optB86b-vdW run on Pd2AsTe(11-20) slab in P-6m2, no. 187, 6.0 Å film (remark: doubtful: it includes the strain energy of another functional's geometry) finished: surface energy σ = 0.8 J/m²
DFT (r2SCAN) run on IrRh2Ni2Al5 in R3m, (11-20) surface, 4.2 Å film finished: surface energy σ = 2.0 J/m²
vdW-DF-cx run on LaIr in P63/mmc, (10-10) surface, 11.5 Å film (remark: doubtful: it includes the strain energy of another functional's geometry) finished: surface energy σ = 1.4 J/m²
HSE03 run on Ti2Au(001) slab in I4/mmm, no. 139, 16.7 Å film (remark: doubtful: it includes the strain energy of another functional's geometry) finished: surface energy σ = 3.1 J/m²
r²SCAN+D3(BJ) run on TiRu3Al2(101) slab in P4/mmm, no. 123, 11.4 Å film (remark: doubtful: it includes the strain energy of another functional's geometry) finished: surface energy σ = 3.2 J/m²
hybrid DFT (HSE06) run on Ta2Mo in I4/mmm, (110) surface, 4.5 Å film (remark: doubtful: it includes the strain energy of another functional's geometry) finished: surface energy σ = 2.9 J/m²
r²SCAN+SOC run on Pt3Ag2 in R-3m, (10-11) surface, 4.8 Å film (remark: doubtful: it includes the strain energy of another functional's geometry) finished: surface energy σ = 1.7 J/m²
DFT (r2SCAN) run on Y5Sn3(101) slab in I4/mcm, no. 140, 5.4 Å film finished: surface energy σ = 1.0 J/m²
DFT (PBEsol) run on V2WB6(10-10) slab in P6/mmm, no. 191, 4.5 Å film finished: surface energy σ = 3.0 J/m²
SevenNet-l3i5 (machine-learned potential) run on BeGeN2(010) slab in Pna2_1, no. 33, 11.8 Å film finished: surface energy σ = 2.0 J/m²
DFT (LDA) run on scandium monosulfide (ScS) in P6_3/mmc, no. 194, (11-20) surface plane, 3.6 Å film (remark: doubtful: it includes the strain energy of another functional's geometry) finished: surface energy σ = 1.1 J/m²
DFT (r2SCAN) run on CdHg4S5(010) slab in Cm, no. 8, 4.2 Å film finished: surface energy σ = 0.2 J/m²
DFT (PBEsol) run on Pt7Pd2(0001) slab in P-31m, no. 162, 13.5 Å film finished: surface energy σ = 1.8 J/m²
DFT (PBEsol) run on NaNiO2 in P21/c, (010) surface, 9.0 Å film finished: surface energy σ = 1.1 J/m²
HISS run on Nb2WMo4(100) slab in Fmm2, no. 42, 7.9 Å film (remark: doubtful: it includes the strain energy of another functional's geometry) finished: surface energy σ = 3.6 J/m²
DFT (LDA) run on Pd2Si in Fm-3m, (110) surface, 12.0 Å film (remark: doubtful: it includes the strain energy of another functional's geometry) finished: surface energy σ = 1.4 J/m²